Computed values

According to DFT-LDA, Ga4AgPd3Ca2 [P-4m2] (remark: doubtful: it includes the strain energy of another functional's geometry) has a formation energy of -0.64 eV per atom.
According to MACE-MPA-0 (machine-learned potential), AgRu4Ir [P3m1] has a formation energy of 0.13 eV per atom.
At the GGA-PBEsol level, Sc6AsP4Bi [C2/m] shows a formation energy of -1.34 eV per atom.
According to r2SCAN meta-GGA, AgScLu2O6 [P-1] has a formation energy of -2.96 eV per atom.
At the GGA-PBEsol level, Zr2Ti2Fe2As3 [P1] shows a formation energy of -0.83 eV per atom.
At the r2SCAN meta-GGA level, AgZrSc4 [P4/mmm] shows a formation energy of -0.06 eV per atom.
At the vdW-DF2 level, LiCuSnTe3 [P21/m] (remark: doubtful: it includes the strain energy of another functional's geometry) shows a formation energy of -0.18 eV per atom.
According to OFR2, AuCsTeSe2 [C2/c] has a formation energy of -0.52 eV per atom.
According to HSE06 hybrid DFT, Mg6Si2NF [Fm-3m] has a formation energy of -0.66 eV per atom.
At the GGA-PBEsol level, Mo3PtB4 [Pmmm] shows a formation energy of -0.41 eV per atom.
According to MACE-MPA-0 (machine-learned potential), RhRuMnGe [F-43m] has a formation energy of -0.37 eV per atom.
According to MACE-MPA-0 (machine-learned potential), Cd5MgSe6 [R3] has a formation energy of -0.74 eV per atom.
At the PET-MAD-S 1.6 (machine-learned potential) level, InSc5N6 [P2/m] shows a formation energy of -1.84 eV per atom.
At the rev-vdW-DF2 level, Sb2O3 [P21/c] shows a formation energy of -1.46 eV per atom. When Sb2O3 (phase not stated) is measured, the formation enthalpy is -708.8 kJ/mol (298 K).
According to PET-OMat-S (machine-learned potential), Fe2Co3Ga [C2/m] has a formation energy of -0.08 eV per atom.
According to SOGGA11, TaTiVHfS8 [P2/m] (remark: doubtful: it includes the strain energy of another functional's geometry) has a formation energy of -1.14 eV per atom.